Au3Al [C2/m, #12] was studied in r2SCAN meta-GGA, where its density of states at the Fermi energy equals 0.25 per eV per atom.
Y8RuPd2 [C2/m, #12] was studied in r2SCAN meta-GGA, where its density of states at the Fermi energy equals 0.95 per eV per atom.
Nb2V4Co3C3 [C2/c, #15] was studied in r2SCAN meta-GGA, where its density of states at the Fermi energy equals 0.56 per eV per atom.
Within r2SCAN meta-GGA, Sc3IrZn [Cmcm, #63] is found to have a density of states at the Fermi energy of 0.45 per eV per atom.
TaMn2Fe5 [I4/mmm, #139] was studied in r2SCAN meta-GGA, where its density of states at the Fermi energy equals 0.63 per eV per atom.
Within r2SCAN meta-GGA, VCoNiAl [F-43m] is found to have a density of states at the Fermi energy of 0.81 per eV per atom.
Within r2SCAN meta-GGA, MoAuAl2 [P4/mmm, #123] is found to have a density of states at the Fermi energy of 0.26 per eV per atom.
Within r2SCAN meta-GGA, NaMo6Se8 [R-3] is found to have a density of states at the Fermi energy of 0.58 per eV per atom.
Within r2SCAN meta-GGA, Sc2Ni9Cu [P4/mmm, #123] is found to have a density of states at the Fermi energy of 0.84 per eV per atom.
Within r2SCAN meta-GGA, Ca2Ir2Sn3 [C2/m, #12] is found to have a density of states at the Fermi energy of 0.36 per eV per atom.
TiIrAl [P6_3/mmc, #194] was studied in r2SCAN meta-GGA, where its density of states at the Fermi energy equals 0.47 per eV per atom.
Within r2SCAN meta-GGA, Ca12Pd6Bi [Im-3] is found to have a density of states at the Fermi energy of 0.51 per eV per atom.
Within r2SCAN meta-GGA, NiRhCu [P2_1/m, #11] is found to have a density of states at the Fermi energy of 0.86 per eV per atom.
CaMgPt2Si2 [P-3m1, #164] was studied in r2SCAN meta-GGA, where its density of states at the Fermi energy equals 0.35 per eV per atom.
Within r²SCAN+rVV10, BaTiSe3 [C222_1, #20] is found to have a density of states at the Fermi energy of 0.054 per eV per atom.
Within r2SCAN meta-GGA, Sr2RhZn3 [Pmm2] is found to have a density of states at the Fermi energy of 0.44 per eV per atom.
TaNbRuRh [I-4m2] was studied in r2SCAN meta-GGA, where its density of states at the Fermi energy equals 1.03 per eV per atom.
NbVP [P-62m, #189] was studied in r2SCAN meta-GGA, where its density of states at the Fermi energy equals 0.38 per eV per atom.
Within r2SCAN meta-GGA, Sc4ZnC2Sb [P-6m2] is found to have a density of states at the Fermi energy of 0.37 per eV per atom.
Within r2SCAN meta-GGA, La3Ag4Al2 [C2/m, #12] is found to have a density of states at the Fermi energy of 0.82 per eV per atom.
SmCuAl [P-62m, #189] was studied in r2SCAN meta-GGA, where its density of states at the Fermi energy equals 0.63 per eV per atom.
La4Bi3Sb [P2/c, #13] was studied in r²SCAN+rVV10, where its density of states at the Fermi energy equals 0.073 per eV per atom.
Within r2SCAN meta-GGA, Ti5Fe4Pd [P4/mmm, #123] is found to have a density of states at the Fermi energy of 0.66 per eV per atom.
Hf2Co3Ni4 [Fmmm, #69] was studied in r2SCAN meta-GGA, where its density of states at the Fermi energy equals 0.70 per eV per atom.
Within r2SCAN meta-GGA, Ti3Ni2Pd2As4 [Pm] is found to have a density of states at the Fermi energy of 0.17 per eV per atom.
TaNb2Pd8 [C2/m, #12] was studied in r2SCAN meta-GGA, where its density of states at the Fermi energy equals 0.69 per eV per atom.
CrPt2Au [P4/mmm] was studied in r2SCAN meta-GGA, where its density of states at the Fermi energy equals 0.56 per eV per atom.
LaYIr [C2/m, #12] was studied in r2SCAN meta-GGA, where its density of states at the Fermi energy equals 1.05 per eV per atom.
Within r2SCAN meta-GGA, ScNiRuAl [Pmmm] is found to have a density of states at the Fermi energy of 0.20 per eV per atom.
Within r2SCAN meta-GGA, CsRbAlF6 [P3m1] is found to have a density of states at the Fermi energy of 1.15 per eV per atom.
BaZnGa [P-6m2, #187] was studied in r2SCAN meta-GGA, where its density of states at the Fermi energy equals 0.71 per eV per atom.
LaBiS [P4/nmm, #129] was studied in r²SCAN+rVV10, where its density of states at the Fermi energy equals 0.11 per eV per atom.